Calculated properties

trigonal Ti$_{2}$ZrC$_{3}$ [P$\bar{3}$m1, trigonal] by rev-vdW-DF2 → electronic density of states near the Fermi level (within about 0.2 eV) 0.150 states/eV per atom